First-principles data

PBEsol predicts that S substituting for Se (SSe) (2-fold site) in monoclinic Ga₅P₃Se₃ (Pm) (site fraction 1/9) has a substitution energy E_sub of -0.22 eV.
MS1 predicts that orthorhombic BiLaTe (Pnma) has a calculated smallest direct gap of 0.567 eV.
PET-MAD-S 1.6 (machine-learned potential) gives keithconnite (Pd₂₀Te₇) a formation enthalpy of -0.28 eV/atom.
HSE06 predicts that the (101̄0) facet of hexagonal Mg₃Pd₂PtY₃ (P6̄2m) (12.6 Å thick film) has a vacuum work function of 3.06 eV.
PET-OMAD-S (machine-learned potential) predicts that a neutral missing Ga atom (VGa) in tetragonal GaNbPt₆ (P4/mmm) (32-atom cell, μi = μi(pure element)) has an E_f of 1.89 eV.
LDA gives neutral Zr on the Ru site (ZrRu) in rhombohedral RuZn₃Zr₂ (R3̄m) (24-atom cell, μi = μi(pure element)) (remark: doubtful: it includes the strain energy of another functional's geometry) an E_f of 0.42 eV.
r2SCAN predicts that the (1 1 0) facet of tetragonal CrTiV₂ (P4/mmm) (4.1 Å thick film) has an avg. NN distance rNN of 2.328 Å, a film thickness (nucleus to nucleus) of 1.953 Å and a closest atom–atom distance of 2.247 Å.
r2SCAN+D3(BJ) gives a neutral missing Ti atom (VTi) (site 2 of 2) in trigonal S₈SnTi₂Zr (P3m1) (36-atom host supercell) an average outward relaxation of the first-neighbor shell around the defect of -0.130 Å.
HSE06 gives the (0 1 0) facet of orthorhombic AgIrMoW (Pmm2) (20.2 Å thick film) a calculated band gap of 0.00 eV.
r2SCAN+D3(BJ) predicts that Ge substituting for In (GeIn) (site 3 of 3) in monoclinic ordered In₀.₇₅Ga₀.₂₅Se (Cm) (site fraction 1/12) has an a of 7.934 Å, a lattice parameter b of 33.28 Å, a unit cell dimension c of 3.935 Å, a mean dopant–neighbour distance over the 4 closest atoms of 2.594 Å and a relative change in volume per atom of -0.574 %.
r2SCAN predicts that rhombohedral C₉Nb₁₇Y (R3m) has an a of 9.460 Å and a unit cell dimension c of 15.04 Å.
optPBE-vdW predicts that Al substituting for Tl (AlTl) in monoclinic FeNa₂O₄Tl (P2/m) (site fraction 1/4) has a net spin magnetisation per cell of 0.000 μB and a max. atomic spin moment ms of 3.873 μB.
PBEsol gives a neutral missing vanadium atom (Va(V)) in a sheet of Se₆TiV₂ (27-atom cell, μi = μi(pure element)) an E_f of 3.89 eV.
PBEsol predicts that Bi substituting for Si in BaSi2TeO8 (C2/m) (1 in 6) has a net spin magnetisation per cell of 1 μB and a max. atomic spin moment ms of 0.472 μB.
r2SCAN predicts that the (1 1 0) facet of half-Heusler GeNiTi (F4̄3m) (9.9 Å thick film) has a VBM depth below vacuum of 4.29 eV.
PBEsol gives the (1 0 0) facet of tetragonal IrNiTaZn (I4̄m2) (3.9 Å thick film) a surface energy of 2.48 J m-2.
r2SCAN predicts that As substituting for Ge in Si2GeSn (P-3m1) (1 in 8) has an a of 4.099 Å, a unit cell dimension c of 13.35 Å, a mean dopant–neighbour distance over the 4 closest atoms of 2.501 Å and a relative change in volume per atom of 0.350 %.
HISS gives a sheet of Zr2VSe6 (R-3) (1 layer) a magnetic moment per atom of 0.11 μ_B/atom.
HSE06 predicts that trigonal AsAu₂Ca₂Sb (P3m1) (remark: doubtful: it includes the strain energy of another functional's geometry) has a formation enthalpy of -0.89 eV/atom.
vdW-DF2 predicts that rhombohedral Mg₂Ni₉Zr (R3̄m) has a density of states within about 0.4 eV of the Fermi energy of 0.991 states/eV per atom.
HSE06 gives tetragonal ordered FeSi₀.₅Ge₀.₅ (P4/mmm) (remark: doubtful: it includes the strain energy of another functional's geometry) a mixing energy relative to FeSi and FeGe in the Pm3̄m structure of 44.66 meV/atom.
optB88-vdW predicts that the (1 1 0) facet of tetragonal NbRh₃Ti₂ (P4/mmm) (6.2 Å thick film) has a calculated band gap of 0.00 eV.
HSE06 predicts that neutral Ti on the Sn site (TiSn) in tetragonal SnTi₂ (I4/mmm) (27-atom host supercell) has a density of states within about 0.4 eV of the Fermi energy of 0.614 states/eV per atom.
PBEsol gives orthorhombic AsInMg₂N₄ (Pmn2₁) a B0 of 139 GPa.
r2SCAN predicts that hexagonal CoInNi₂Sb (P6̄m2) has an a of 4.140 Å, a unit cell dimension c of 5.147 Å, a crystal density of 8.976 g/cm^3, an avg. NN distance rNN of 2.467 Å and a closest atom–atom distance of 2.390 Å.
optB86b-vdW predicts that the (1 0 0) facet of orthorhombic silver gallate (Pna2₁) (13.6 Å thick film) has a VBM depth below vacuum of 5.72 eV.
PBEsol+SOC predicts that tetragonal NiSb₂U (P4/nmm) (remark: doubtful) has a density of states within about 0.2 eV of the Fermi energy of 1.643 states/eV per atom, a max. atomic spin moment ms of 1.157 μB and a largest orbital moment magnitude on any atom of 1.785 μB.
HSE06 predicts that a neutral F vacancy in Sr3SeF3 (R-3) (28-atom cell) has an average outward relaxation of the first-neighbor shell around the defect of 0.070 Å and a max. displacement of host atoms of 0.113 Å.
r2SCAN predicts that a neutral missing F atom (VF) (site 1 of 2) in monoclinic CsF₅Pd₂ (C2/c) (32-atom cell, μi = μi(pure element)) (remark: doubtful) has an E_f of 2.00 eV.
PBEsol gives the (1 0 0) facet of monoclinic BaFS (C2/m) (8.8 Å thick film) an EA of 1.31 eV.
HSE06 predicts that Nb substituting for Cd in Cu2CdSiS4 (Pmn21) (1 in 4) has an a of 7.631 Å, a lattice parameter b of 6.509 Å, a unit cell dimension c of 6.239 Å, a mean dopant–neighbour distance over the 4 closest atoms of 2.461 Å and a relative change in volume per atom of -0.624 %.
HSE06 gives a neutral In vacancy (site 1 of 2) in In5AlAs6 (P31m) (36-atom cell) a calculated occupied-unoccupied gap of 0.000 eV.